DFT results

Within PBEsol+DMFT, CrCo3 (space group Pm-3m) is found to have a largest lasting magnetic moment of any d shell in the paramagnetic regime of 0.600 Bohr magnetons, a largest instantaneous d-electron local moment of 2.128 Bohr magnetons and a quasiparticle mass renormalisation of 1.601.
A Fe dopant on a Co site in PdCoGe (space group P-62m) (1 in 9) was studied in PBEsol+DMFT (remark: not the ground state), where its largest lasting magnetic moment of any d shell in the paramagnetic regime equals 2.637 Bohr magnetons and its largest instantaneous d-electron local moment equals 2.778 Bohr magnetons.
A neutral As vacancy in BaMnAs2O8 (space group C2/m) (36-atom cell) was studied in PBEsol+DMFT (remark: not the ground state), where its largest lasting magnetic moment of any d shell in the paramagnetic regime equals 3.071 Bohr magnetons and its largest instantaneous d-electron local moment equals 3.260 Bohr magnetons.
Within PBEsol+DMFT, Rh2Co3 (space group I4/mmm) is found to have a largest lasting magnetic moment of any d shell in the paramagnetic regime of 0.946 Bohr magnetons, a largest instantaneous d-electron local moment of 1.671 Bohr magnetons and a quasiparticle mass renormalisation of 2.288.